First-principles data

## the intermediate in the aqueous cleavage of the B-O bond of B(OH)2-OSi(OH)3 (a cluster model of borosilicate glass) by HF2⁻, 1 further explicit water, etchant at 1 mol/L, associative path; at this point: adduct
ωB97M-V/SMD//B3LYP-D4 results
B-O Wiberg bond order (bond to the leaving group): 0.80
intrinsic atomic orbital charge on the central B: 0.96 e
intrinsic atomic orbital charge on the leaving O: -0.92 e
B-F Wiberg bond order (new bond): 0.70

## second intermediate in the aqueous cleavage of the B-O bond of B(OH)2-OSi(OH)3 (a cluster model of borosilicate glass) by OH⁻, 6 further explicit waters, etchant at 1 mol/L, associative path; at this point: adduct
ωB97M-V/SMD//B3LYP-D4 results
B-O Wiberg bond order (bond to the leaving group): 0.72
intrinsic atomic orbital charge on the central B: 0.86 e
intrinsic atomic orbital charge on the leaving O: -0.90 e